First-principles data

BaCaAu2Ga2 (space group P-3m1) was studied in DFT (r2SCAN), where its average QTAIM charge of Ba equals 1.31 e, its average QTAIM charge of Ca equals 1.40 e, its average QTAIM charge of Au equals -1.30 e and its average QTAIM charge of Ga equals -0.06 e.
Sc6SnGe2Te3 (space group C2/m) was studied in DFT (r2SCAN), where its average QTAIM charge of Sc equals 1.58 e, its average QTAIM charge of Sn equals -1.68 e, its average QTAIM charge of Ge equals -1.93 e and its average QTAIM charge of Te equals -1.32 e.
Y2CrIr3 (space group R-3m) was studied in DFT (r2SCAN), where its average QTAIM charge of Y equals 1.67 e, its average QTAIM charge of Cr equals 0.67 e and its average QTAIM charge of Ir equals -1.33 e.
C8H12CdN8O4 (space group P2_1/c) was studied in r²SCAN+rVV10, where its average QTAIM charge of Cd equals 1.39 e, its average QTAIM charge of C equals 0.25 e, its average QTAIM charge of O equals -1.25 e, its average QTAIM charge of N equals -0.46 e and its average QTAIM charge of H equals 0.45 e.
Within DFT (r2SCAN), Ca2N2F (space group C2/c) is found to have an average QTAIM charge of Ca of 1.48 e, an average QTAIM charge of N of -1.04 e and an average QTAIM charge of F of -0.89 e.
Ge5Te4Se (space group I4/mmm) was studied in r²SCAN+rVV10, where its average QTAIM charge of Ge equals 0.48 e, its average QTAIM charge of Te equals -0.42 e and its average QTAIM charge of Se equals -0.71 e.
Nd3Ti4O12 (space group Pnma) was studied in r²SCAN+U, where its average QTAIM charge of Nd equals 2.23 e, its average QTAIM charge of Ti equals 2.28 e and its average QTAIM charge of O equals -1.32 e.
Within DFT (r2SCAN), ThMgIr4 (space group F-43m) is found to have an average QTAIM charge of Th of 1.83 e, an average QTAIM charge of Mg of 1.63 e and an average QTAIM charge of Ir of -0.86 e.
RbLiMnTe2 (space group I-4m2) was studied in r²SCAN+rVV10, where its average QTAIM charge of Rb equals 0.81 e, its average QTAIM charge of Li equals 0.87 e, its average QTAIM charge of Mn equals 0.88 e and its average QTAIM charge of Te equals -1.28 e.
Within DFT (r2SCAN), TiNbNi2Si4 (space group P4mm) is found to have an average QTAIM charge of Ti of 1.35 e, an average QTAIM charge of Nb of 1.05 e, an average QTAIM charge of Ni of -0.46 e and an average QTAIM charge of Si of -0.37 e.
Within DFT (r2SCAN), La2Zn7Ge (space group P-4m2) is found to have an average QTAIM charge of La of 1.50 e, an average QTAIM charge of Zn of -0.33 e and an average QTAIM charge of Ge of -0.69 e.
TlCrBr2F (space group P4/mmm) was studied in r²SCAN+U+rVV10, where its average QTAIM charge of Tl equals 0.70 e, its average QTAIM charge of Cr equals 1.47 e, its average QTAIM charge of Br equals -0.68 e and its average QTAIM charge of F equals -0.80 e.